interstitial H near the a-HfO2/a-InGa3Zn2O8 interface, amorphous InGa3Zn2O8 layer, 0.9 Å away from interface 1, bonded to 1 oxygen atom(s) when the charge is +1 and 1 when it is -1
functional: HISS
remark: one site in one model; one charge is only metastable; the glass itself may hold the carrier; includes a wider rearrangement of the stack; the H stays a proton, with its electrons on the stack's own atoms; the same calculation in HSE06 missed its lab check
ε(+1/-1) − E_VBM, a-InGa3Zn2O8: 4.70 eV

interstitial H near the a-Al2O3/a-InGa3Zn2O8 interface, on the a-Al2O3 side, 4.1 Å from interface 2, bonds: 1 O at charge +1, 2 Al at charge -1
functional: HISS
remark: one site in one model; one charge is only metastable; its depth differs with its charge; the same calculation in HSE06 missed its lab check
ε(+1/-1) − E_VBM, a-InGa3Zn2O8: 4.29 eV